With r²SCAN, we obtain for cubic Y12Co6Ag (space group No. 204) a net moment of 0.04 μB per atom.

With r²SCAN+rVV10, we obtain for triclinic Ag(SeO3)Cl (space group No. 2) a net moment of 0.00 μB per atom.

With PBE0, we obtain for orthorhombic ZrP2O7 (space group No. 58) a net moment of 0.00 μB per atom.

Calculations on Cs2NaVO4 (space group P21/m) with r²SCAN+rVV10 yield a net moment of 0.00 μB per atom.

With r²SCAN+rVV10, we obtain for monoclinic Hf2FeSi2 (space group No. 12) a net moment of 0.00 μB per atom.

Calculations on orthorhombic Ta3Fe3AlSi5 (space group No. 71) with r²SCAN yield a net moment of 0.00 μB per atom.

With r²SCAN, we obtain for rhombohedral BaPb(BO3)2 (space group No. 148) a net moment of 0.00 μB per atom.

Calculations on rhombohedral AlAsO3 (space group No. 148) with HSE06+D3 yield a net moment of 0.00 μB per atom.

With r²SCAN+rVV10, we obtain for rhombohedral SrCdO2 (space group No. 166) a net moment of 0.00 μB per atom.

With r²SCAN, we obtain for monoclinic HfTa3C4 (space group No. 13) a net moment of 0.00 μB per atom.

With HSE06, we obtain for trigonal MgZn7O8 (space group No. 156) a net moment of 0.00 μB per atom.

Calculations on La2Ru3Ge5 (space group Ibam) with r²SCAN yield a net moment of 0.00 μB per atom.

With r²SCAN+rVV10, we obtain for tetragonal Mg4CdTe5 (space group No. 82) a net moment of 0.00 μB per atom.

With r²SCANh, we obtain for monoclinic Cu8SnGe7O8N8 (space group No. 8) a net moment of 0.00 μB per atom.

With r²SCAN, we obtain for rhombohedral AlSe (space group No. 160) a net moment of 0.00 μB per atom.

Calculations on PrAuIn (space group P-62m) with r²SCAN (remark: 4f moments left out) yield a net moment of 0.00 μB per atom.

Calculations on rhombohedral BaBiO3 (space group No. 148) with r²SCAN yield a net moment of 0.00 μB per atom.

With r²SCAN, we obtain for PrHf4N6 (space group Cmcm) (remark: 4f moments left out) a net moment of 0.00 μB per atom.

Calculations on tetragonal Al2SbAs (space group No. 122) with r²SCAN+rVV10 yield a net moment of 0.00 μB per atom.

Calculations on Nd4CuTe3 (space group Pm-3m) with r²SCAN (remark: 4f moments left out; the magnetic order is undecided) yield a net moment of 0.14 μB per atom.

With r²SCAN, we obtain for SrZrF6 (space group Cmme) a net moment of 0.00 μB per atom.

With r²SCAN+rVV10, we obtain for hexagonal TlTa2S4 (space group No. 187) a net moment of 0.00 μB per atom.

Calculations on rhombohedral Bi3SbTe6 (space group No. 160) with r²SCAN+D4 yield a net moment of 0.00 μB per atom.

With r²SCAN+rVV10, we obtain for La3Si2O (space group Cmmm) a net moment of 0.11 μB per atom.

Calculations on CaIrGe3 (space group I4mm) with r²SCAN yield a net moment of 0.00 μB per atom.

With GGA-PBEsol, we obtain for triclinic Pb5Ti5O14 (space group No. 1) a net moment of 0.00 μB per atom.

Calculations on CdO (space group Pm-3m) with r²SCAN yield a net moment of 0.00 μB per atom.

Calculations on rhombohedral Zr3TaN4 (space group No. 166) with r²SCAN yield a net moment of 0.00 μB per atom.

With r²SCAN+rVV10, we obtain for hexagonal La5Ge3N (space group No. 193) a net moment of 0.00 μB per atom.

Calculations on orthorhombic Y2Ru (space group No. 62) with r²SCAN yield a net moment of 0.00 μB per atom.

With r²SCAN, we obtain for monoclinic PbAs2O4 (space group No. 14) a net moment of 0.00 μB per atom.

With r²SCAN+rVV10, we obtain for tetragonal RhAu8 (space group No. 139) a net moment of 0.00 μB per atom.